DFT results

Crystal & Symmetry & Theory & Remark & Volume [A^3/atom] \\
\hline
monoclinic B$_4$N$_2$AsP & Pm & SevenNet-0 (machine-learned potential) & doubtful: it relaxed to a cell whose proportions differ from the given one's by over 8% & 8.9 \\
Cd4Hg2S3Te3 & Cm & r2SCAN & - & 30.2 \\